Calculated properties

Q: What does r2SCAN give for Mo (bcc) sigma-5 (310)[001] symmetric tilt boundary containing B (solute coverage of one atom per 0.78 nm²) (remark: only its sign was checked against measurements)?
A: The Δ(2γ_int) per solute atom in the Rice-Wang model, solute at its most stable site on either fracture surface (negative = embrittling) is 0.40 eV and the ΔW_sep per unit area with the solute on its preferred fracture surface, at the most stable site is 0.08 J/m².

Task: estimate the dielectric-dependent range-separated hybrid r2SCAN result for P on As's site in free-standing monolayer arsenene (buckled honeycomb).
Answer: favoured charge state q for E_F in the middle of the gap 0.00 e and sole stable charge state 0.00 e

Task: estimate the HSE06 result for P on As's site in zinc-blende InAs [F-43m] (neutral).
Answer: onsite force constant Φ_ii of the phosphorus atom along any direction 10.0 eV/Å²

Task: estimate the LC-ωPBE-D3(BJ)/SMD//B3LYP-D4 result for the aqueous reaction Si(NH2)(NHSiH3)3 + H2SO4 → NH3 + Si(NHSiH3)3(OS(O)2(OH)) (undissociated molecules at 1 mol/L in pure water, no explicit solvent) (remark: checked against only a few measurements).
Answer: Gibbs free energy of reaction at 25 °C -81.8 kJ/mol

Task: estimate the HSE06 ΔSCF on r2SCAN geometries result for amorphous InGaZnO4 (cooled at 270 K/ps) (defect-free) (remark: such values missed their lab check; a learned potential made the glass).
Answer: change in the mean binding-energy difference O 1s less In 3d (relative to crystalline In2O3, highest of 8 quenched samples) 0.16 eV, 1σ spread of the change in the mean binding energy difference (O 1s − In 3d) across 8 quenched samples 0.07 eV, change in the mean binding-energy difference O 1s less Zn 2p (relative to crystalline ZnO, mean over 8 quenched samples) -0.35 eV, change in the mean binding-energy difference O 1s less Zn 2p (relative to crystalline ZnO, lowest of 8 quenched samples) -0.57 eV, change in the mean binding-energy difference O 1s less Zn 2p (relative to crystalline ZnO, highest of 8 quenched samples) -0.26 eV and 1σ spread of the change in the mean binding energy difference (O 1s − Zn 2p) across 8 quenched samples 0.1 eV

Task: estimate the r2SCAN result for Ta_Al in B2 RuAl [Pm-3m, #221] (remark: not checked against measurements).
Answer: V_rel 5.2 Å3, dE_f/dε for biaxial strain in the (001) plane, tension positive -77 meV/% and strain derivative of the defect formation energy under uniaxial tension along [100] -26 meV/%

Task: estimate the scalar-relativistic LDA result for an isolated Ca⁰–Sr⁰ atom pair (lowest state found, referenced to the free atoms) (remark: not checked against measurements).
Answer: potential energy of interaction with the atoms 2 Å apart 4.788 eV, potential energy of interaction with the atoms 2.2 Å apart 2.914 eV, potential energy of interaction with the atoms 2.4 Å apart 1.967 eV, potential energy of interaction with the atoms 2.6 Å apart 1.446 eV, potential energy of interaction with the atoms 2.8 Å apart 1.084 eV and potential energy of interaction with the atoms 3 Å apart 0.701 eV

Q: What does a mean-field microkinetic model on optB88-vdW//rev-vdW-DF2 (worse than guessing on published processes) give for TiSi2 thermal ALD with sequential Ti(CH3)Cl3 and Si3H8 pulses on Si-terminated C54-type TiSi2(111) (doses: 10 Pa for 2 s then 100 Pa for 10 s, with 5 s purges) (remark: this model missed its lab check; the model has no sink for the precursor's carbon, so any that stays limits growth; saturation is unsure, as dense layers rebuild the surface; no growth of TiSi2, with solid C favoured; that may be false, as this functional puts deposition too far uphill; not yet steady)?
A: The net number of Si atoms deposited per unit area per cycle at 400 °C is 0.00 atoms/nm² and the net number of Ti atoms deposited per unit area per cycle at 400 °C is 0.00 atoms/nm².

Q: What does transition-state theory on rev-vdW-DF2//r2SCAN+rVV10 give for the reaction N-H* + HfCp2Me2 → N-Hf(C5H5)2Me* + CH4 (HfCp2Me2 = bis(cyclopentadienyl)dimethylhafnium) on AlN(0001), with NH2 on three in four of the top Al atoms and NH3 on the rest (1.00 nm² cell, gas at 10 Pa) (remark: this method missed its lab check on sticking probabilities; a higher saddle may lie on the way; an approximate top, which may be no true saddle; the polar slab has an unscreened field; the saddle may be that of another motion; with estimated vibrations)?
A: The log10 of net reaction events per site per second at 150 °C, disregarding competing reactions is -21.2, the log10 of net reaction events per site per second at 250 °C, disregarding competing reactions is -17.5, the log10 of net reaction events per site per second at 350 °C, disregarding competing reactions is -14.9 and the log10 of net reaction events per site per second at 450 °C, disregarding competing reactions is -13.0.

Q: What does LDA give for scandium-doped wurtzite GaN (50% of cation sites) ((0001) film, +3% epitaxial strain, one Ga24Sc24N48 SQS supercell, single-domain state) (remark: not checked against measurements)?
A: The C11 is 258 GPa, the C12 is 155 GPa, the C13 is 127 GPa, the C33 is 128 GPa and the C44 is 105 GPa.

Task: estimate the HSE06 on r2SCAN+rVV10 geometries result for h-BN-like GaN with 4.17% B substitution on the cation sublattice, layers constrained to be planar (ε_xx = ε_yy = +3% referred to the wurtzite phase's (0001) plane, one SQS realization, Ga46B2N48) (remark: this method missed its lab check).
Answer: computed band-gap energy (counting any defect levels) 2.97 eV

Task: estimate the transition-state theory on rev-vdW-DF2//r2SCAN+rVV10 result for the reaction O-[C4H12NSi]* + TiCl4 → O-TiCl3* + [C4H12NSi]Cl at a full inhibitor layer of bis(dimethylamino)dimethylsilane (bound by SiMe2(NMe2)2 + H* → SiC4H12N* + C2H7N; 2.1 per nm²), less one molecule per cell, on a-SiO2 slab with 4.1 surface OH per nm² (1.45 nm² supercell, gas pressure 10 Pa) (remark: not checked against measurements; one patch of a glass that a learned potential made; the reference layer relaxed to a lower form; the slab has a lower form; with estimated vibrations).
Answer: log10 of net reaction events per site per second at 150 °C, disregarding competing reactions -16.1, log10 of net reaction events per site per second at 250 °C, disregarding competing reactions -13.0 and log10 of net reaction events per site per second at 350 °C, disregarding competing reactions -10.9